{"compound": "Sc7PBr12", "space_group": "R-3", "method": "r2SCAN+rVV10", "formation energy per atom [eV atom⁻¹]": -1.83}